- gaseous Os(OH)4⁻, quartet, anion of: tetrahydroxoosmium: r2SCAN-D4//ωB97X-D3(BJ) (remark: the doublet is spin-contaminated, so the true gap may differ much) electronic energy of the doublet relative to the quartet 0.50 eV
- reduced-density amorphous InGaZnO4 (ρ = 5.24 g cm⁻³), O atom (neighbours Ga at 1.87 Å (which has 4 O), Zn at 1.89 Å (4 O), In at 2.12 Å (5 O)), non-defective cell, melt-quench realization 1, spectrum broadened by 1 eV, photon energies calibrated using the experimental ZnO peak: LAK with a full core hole on r2SCAN geometries (remark: such values missed their lab check; a learned potential made the glass) onset of the O K-edge absorption (where the cross-section reaches 0.25 Mb) 531.64 eV, centroid of the O K-edge absorption (over 528 to 548 eV) 538.56 eV, peak energy of the O K-edge absorption (1st of 2 peaks) 533.5 eV, peak energy of the O K-edge absorption (2nd of 2 peaks) 538.6 eV
- TaF3 + O⁺ + 2e⁻ channel in the electron ionization of gas-phase TaOF3: ωB97M-V//ωB97X-D3(BJ) (remark: not checked against measurements) thermochemical threshold energy at 0 K 21.55 eV
- AlB2-type MgB2 (space group P6/mmm): r2SCAN meta-GGA (remark: not checked against measurements) squared Drude plasma energy (along a) 52.9 eV², squared Drude plasma energy (along c) 45.8 eV²
- rutile TiO2 with 1 Ga for Ti and 1 Cl for O in 8 formula units, lowest arrangement found, stress-free, space group Cm, the ideal rutile cell's axes a ≤ b: r2SCAN+rVV10 (remark: not checked against measurements) lattice constant a 4.685 Å, lattice constant b 4.685 Å, lattice constant c 2.981 Å, volume per formula unit 32.65 Å³, largest deviation of a cell angle from 90° 3.8 degrees
- amorphous In-Ga-Zn-O (In:Ga:Zn = 5:1:3), O atom (of those within 4 Å) whose 1s level changes most at an O vacancy (charge 0): r2SCAN with a full core hole (remark: such values missed their lab check; a learned potential made the glass; some sites may ionize in a larger cell; some sites aren't minima in HSE06) onset of the O K-edge absorption (where the cross-section reaches 0.25 Mb, with 1 eV broadening, calibrated to ZnO's measured peak, mean over 15 sites) 531.68 eV, onset of the O K-edge absorption (where the cross-section reaches 0.25 Mb, with 1 eV broadening, calibrated to ZnO's measured peak, lowest of 15 sites) 531.10 eV, onset of the O K-edge absorption (where the cross-section reaches 0.25 Mb, with 1 eV broadening, calibrated to ZnO's measured peak, highest of 15 sites) 532.50 eV, scatter (1σ) of the onset of the O K-edge absorption (over 15 sites) 0.39 eV, centroid of the O K-edge absorption (over 528 to 548 eV, with 1 eV broadening, calibrated to ZnO's measured peak, mean over 15 sites) 538.42 eV, centroid of the O K-edge absorption (over 528 to 548 eV, with 1 eV broadening, calibrated to ZnO's measured peak, lowest of 15 sites) 537.97 eV
- CH2NH* → CHNH* + H* step on the Al-terminated γ-TiAl(110) slab: rev-vdW-DF2 (remark: this method missed its lab check) activation barrier from the adsorbed reactant 0.32 eV, energy of the transition state relative to the gas-phase reactant -1.32 eV
- clean Si(001)-2×1, with one Sn atom in the nearest like top site that isn't bonded to the site, reaction BH3(g) → BH2* + H* (dissociative adsorption) at the two atoms of one dimer (bare Si and bare Si), 2.36 nm² cell: r2SCAN+rVV10 length of the new B-Si bond in the product 1.94 Å, length of the new H-Si bond in the product 1.50 Å
- (Mg, Hf)-codoped w-GaN with Mg on 16.7% and Hf on 16.7% of cation sites, zero external stress, random alloy modelled by one Ga32Mg8Hf8N48 SQS: DFT-LDA (remark: not checked against measurements) electromechanical coupling kt² 9.5 %
- isolated neutral V–Ba atom pair, lowest state identified, atoms colliding head-on, vs. initial relative kinetic energy: scalar-relativistic PBE0 (remark: not checked against measurements) distance of closest approach (at 1 eV) 2.079 Å, distance of closest approach (at 3 eV) 1.913 Å, distance of closest approach (at 10 eV) 1.668 Å, distance of closest approach (at 30 eV) 1.412 Å, distance of closest approach (at 100 eV) 1.119 Å, distance of closest approach (at 300 eV) 0.867 Å
- In4AsP3 (space group P-43m), Cl interstitial, chemically ordered alloy: G0W0 from r2SCAN + r2SCAN+rVV10 relaxation energies (remark: a lower state may be missing; not converged with the cell's size; not checked against measurements) transition level above valence band (+1/-1) 0.91 eV
- reaction NH* → H* + N* on Mo/N-terminated β-Mo2N(001): optB88-vdW//rev-vdW-DF2 (remark: not checked against measurements) reaction energy (each species adsorbed separately) -0.01 eV
- amorphous HfO2 with 6.7×10¹⁴ OH/cm², MoO2Cl2 adsorbed, 1.19 nm² supercell: transition-state theory on rev-vdW-DF2//r2SCAN+rVV10 (remark: not checked against measurements; one patch of a glass that a learned potential made) Arrhenius activation energy of molecular desorption (250 °C) 1.40 eV, log10 of the rate constant of molecular desorption in s⁻¹ (150 °C) 1.6, log10 of the rate constant of molecular desorption in s⁻¹ (250 °C) 4.8, log10 of the rate constant of molecular desorption in s⁻¹ (350 °C) 7.0, log10 of the rate constant of molecular desorption in s⁻¹ (450 °C) 8.5
- thermal ALD Rh on Rh(211), pulse sequence [RhCl(PF3)2]2 → O2 → H2, doses: 10 Pa for 2 s then 100 Pa for 10 s then 100 Pa for 10 s, with 5 s purges: a mean-field microkinetic model on optB88-vdW//rev-vdW-DF2 (worse than guessing on published processes) (remark: this model missed its lab check; every site acts as a step edge in the model; saturation is unsure, as dense layers rebuild the surface; near this end, growth may be false, as it's under a layer whose volatility is assumed) lowest temperature of the ALD window (scanned from 50 to 400 °C) 50 °C
- Si(100) (2×1) surface with two H per dimer, one on each dimer atom, reaction Si-H* + HfI4 → Si-HfI3* + HI (ligand exchange on a hydrogen-ended surface), 1.18 nm² surface cell: HSE06-D3(BJ)//r2SCAN+rVV10 (remark: not checked against measurements) activation barrier (from the adsorbed state) 1.49 eV, transition-state energy (relative to the separated reactants) 0.65 eV, reverse barrier (from the adsorbed products) 0.32 eV, overall barrier (largest rise from any state to a later one, desorption included) 1.70 eV
- WF4/t-WSi2(112) (Si-terminated): RPBE//rev-vdW-DF2 (remark: the same calculation in rev-vdW-DF2 missed its lab check on binding energies; some starts fell apart, so it may be short-lived) harmonic free energy of adsorption at 10 Pa (200 °C) -0.43 eV, harmonic free energy of adsorption at 10 Pa (300 °C) -0.17 eV, harmonic free energy of adsorption at 10 Pa (400 °C) 0.09 eV